Calculated properties

When tetragonal silver bismuth copper fluoride AgBiCu2F8 in I422, #97 is calculated with r²SCAN, the rms atomic displacement of silver per Cartesian direction at 0 K is 0.045 angstrom, the rms atomic displacement of bismuth per Cartesian direction at 0 K is 0.032 angstrom, the rms atomic displacement of copper per Cartesian direction at 0 K is 0.045 angstrom and the rms atomic displacement of fluorine per Cartesian direction at 0 K is 0.070 angstrom.
We ran r2SCAN with spin–orbit coupling on holes in rhombohedral BiSb3Te6 in R-3m, #166 (remark: The undoped crystal's own electrons and holes change the coefficient by 10 μV/K or more up to 10¹⁸ per cm³ at 300 K, up to 10¹⁹ at 600 K and up to 10²⁰ at 900 K, and the second set's often at heavier doping and lower temperature too. Those values hang on the gap, and on giving electrons and holes the same relaxation time. r2SCAN usually makes a gap too narrow. HSE06 gives these bands a gap of 0.14 eV) and found that its Seebeck coefficient at 600 K and a carrier concentration of 1e+21 cm⁻³ is 60 μV K⁻¹.
We ran r²SCAN on La2Pt3AuGa4 in P-4m2 and found that its EFG Vzz (Au) is 6.82 ×10²¹ V/m² and its EFG asymmetry parameter η at the Au site is 0.00.
When PdPt2F9 in C2 is calculated with r²SCAN, the magnetic moment per atom is 0.08 μB per atom.
We ran r²SCAN on monoclinic V-Pt compound V5Pt in C2/m, #12 and found that its EFG Vzz (Pt) is 28.1 ×10²¹ V/m² and its EFG asymmetry parameter η at the Pt site is 0.11.
We ran r2SCAN with spin–orbit coupling on monoclinic Mn(NH3)2Cl2 in C2/m, #12 and found that its mL(Mn) with the spin axis along [1 0 0.03] is 0.004 μB and its μ_orb of Mn (spins ∥ b) is 0.003 μB.
We ran r2SCAN+rVV10 on ML ZrNCl in contact with 1T-TaSe2 and found that its change in vacuum level upon adsorption of the 2D material is -0.086 eV.
When triclinic actinium silver iridium oxide Ac2AgIrO8 in P-1, #2 is calculated with r²SCAN, the EFG Vzz (Ag) is -5.61 ×10²¹ V/m², the EFG asymmetry parameter η at the Ag site is 0.18, the EFG Vzz (Ir) is 16.1 ×10²¹ V/m² and the EFG asymmetry parameter η at the Ir site is 0.59.
We ran r²SCAN on hexagonal Cs2NaAu3(CN)6 in P6_3/mmc, #194 and found that its EFG Vzz (C) is -6.01 ×10²¹ V/m².
We ran r²SCAN on tetragonal Sr-Ir-Al compound SrIrAl5 in P4/mmm, #123 and found that its EFG Vzz (Ir) is 2.23 ×10²¹ V/m² and its EFG asymmetry parameter η at the Ir site is 0.00.
We ran r²SCAN on 193Ir Mössbauer spectroscopy of hexagonal Ca-Mg-Ir compound Ca2MgIr3 in P6_3/mmc, #194 and found that its quadrupole splitting (QS) at the Ir site is -3.98 mm/s, its EFG Vzz (Ir) is -24.6 ×10²¹ V/m² and its EFG asymmetry parameter η at the Ir site is 0.54.
We ran r2SCAN with HSE06 band edges on O_F in monoclinic scandium indium fluoride ScInF4 in C2/c, #15 (site 8f at 0.21 0.46 0.69, in the growth that favours it most) and found that its charge-state 0 formation energy (EF at the VB maximum) is 0.95 eV.
When monoclinic V-Ir compound V9Ir in C2/m, #12 is calculated with r²SCAN, the EFG Vzz (Ir) is 2.47 ×10²¹ V/m², the EFG asymmetry parameter η at the Ir site is 0.05, the modulus of the iridium nuclear quadrupole coupling e²Qq/h is 48.8 MHz and the highest ν_NQR(Ir) is 24.4 MHz.
We ran r2SCAN+rVV10 on monoclinic barium gold iodide Ba5AuI5 in C2/m, #12 and found that its DOS at EF with SOC is 0.63 per eV per atom.
We ran revTPSS on NbFeSb in F-43m and found that its volume is 17.0 Å³/atom.
We ran r2SCAN+U on trigonal barium titanium niobium oxide Ba3TiNb2O9 in P-3m1, #164 and found that its widest gap in the phonon density of states is 10 cm-1.
When orthorhombic Co-Ni-Pt compound CoNi6Pt5 in Immm, #71 is calculated with r²SCAN, the EFG asymmetry parameter η at the Co site is 0.98 and the highest ν_NQR(Co) is 4.56 MHz.
We ran r2SCAN with HSE06 band edges on Tm_Li in rhombohedral ordered LiTa0.5Nb0.5O3 in R3, #146 (site 3a at 0 0 0, in the growth that favours it most) (remark: further charges may be stable) and found that its E_form (EF at midgap) is -1.50 eV.
We ran HSE06 with spin–orbit coupling on holes in tetragonal platinum antimonide Pt3Sb in I4/mmm, #139 and found that its Seebeck coefficient at 900 K and a carrier concentration of 1e+21 cm⁻³ is 9 μV K⁻¹.
When Hf_i in orthorhombic hafnium tin oxide HfSnO4 in Cmmm, #65 is calculated with r2SCAN with HSE06 band edges (remark: further charges may be stable), the (+2/+4) transition level below the conduction band is 1.19 eV.
When 197Au Mössbauer spectroscopy of hexagonal Ca-Au-In-Sn compound Ca3AuIn3Sn2 in P-62m, #189 is calculated with r²SCAN, the quadrupole splitting (QS) at the Au site is -0.16 mm/s, the EFG Vzz (Au) is -1.49 ×10²¹ V/m² and the EFG asymmetry parameter η at the Au site is 0.00.
We ran r2SCAN with HSE06 band edges on Sn vacancy in In4Sn3O12 in P1 (site 1a at 0.26 0.08 0.54) and found that its (−4/−3) transition level above the valence band is 2.17 eV and its (−4/−3) transition level below the conduction band is 0.57 eV.
We ran r2SCAN with spin–orbit coupling on Fe4Rh5Cu in P4/mmm and found that its magnetocrystalline anisotropy energy per unit volume is -0.60 MJ/m³ and its magnetocrystalline anisotropy energy is -0.13 meV per magnetic atom.
We ran HSE06 on monoclinic copper oxide Cu3O4 in P2_1/c, #14 and found that its highest Cu on-site moment magnitude within atom-centered spheres is 0.66 μB.
When the 193Ir Mössbauer spectrum of Ba2MnIr3O12 in R-3m is calculated with r²SCAN, the quadrupole splitting (QS) at the Ir site is -3.75 mm/s, the EFG Vzz (Ir) is -23.9 ×10²¹ V/m² and the EFG asymmetry parameter η at the Ir site is 0.31.
When tetragonal francium cobalt chloride Fr2CoCl5 in I4mm, #107 is calculated with r2SCAN+U+rVV10, the distance between the nearest cobalt and chlorine atoms is 2.26 angstrom and the distance between the nearest francium and chlorine atoms is 3.61 angstrom.
We ran r²SCAN on Y5AlSi2 in I4/mcm and found that its EFG Vzz (Al) is 0.14 ×10²¹ V/m², its modulus of the aluminum nuclear quadrupole coupling e²Qq/h is 0.486 MHz and its highest ν_NQR(Al) is 0.146 MHz.
When holes in monoclinic BiAsSe3 in P2_1/m, #11 is calculated with r2SCAN with spin–orbit coupling (remark: The undoped crystal's own electrons and holes change the coefficient by 10 μV/K or more up to 10¹⁸ per cm³ at 300 K, up to 10¹⁹ at 600 K and up to 10²⁰ at 900 K, and the second set's often at heavier doping and lower temperature too. Those values hang on the gap, and on giving electrons and holes the same relaxation time. r2SCAN usually makes a gap too narrow. HSE06 gives these bands a gap of 0.30 eV), the Seebeck coefficient at 900 K and a carrier concentration of 1e+18 cm⁻³ is 34 μV K⁻¹.
We ran r²SCAN on tetragonal Pd(BF4)F in P4/n, #85 (at 300 K) and found that its a-axis phonon thermal conductivity κph is 2.7 W/(m·K), its b-axis lattice thermal conductivity is 2.7 W/(m·K) and its c-axis lattice thermal conductivity is 4.0 W/(m·K).
When 193Ir Mössbauer spectroscopy of orthorhombic Y-Ru-Ir compound Y5RuIr2 in Pbam, #55 is calculated with r²SCAN, the quadrupole splitting (QS) at the Ir site is -1.11 mm/s, the EFG Vzz (Ir) is -7.11 ×10²¹ V/m² and the EFG asymmetry parameter η at the Ir site is 0.23.
When amorphous antimony-tellurium-selenium (20 at.% Sb, 13 at.% Te and 67 at.% Se) is calculated with r2SCAN with HSE06's shift, the computed Tauc band gap is 1.190 eV and the real part of the refractive index at 1550 nm is 3.210.
When electrons in Li2Sb in P-62c is calculated with HSE06 with spin–orbit coupling, the Seebeck coefficient at 600 K and a carrier concentration of 1e+20 cm⁻³ is 9 μV K⁻¹ and the Seebeck coefficient at 600 K and a carrier concentration of 1e+21 cm⁻³ is 8 μV K⁻¹.